Computed values

Cd2HgSSe2 (P3m1) / GGA-PBEsol / bulk modulus: 54 GPa
hexagonal LaMg₃(0001) surface (P6₃/mmc), 5.2 Å film / sX-LDA (remark: doubtful: it includes the strain energy of another functional's geometry) / surface energy γ: 0.8 J/m2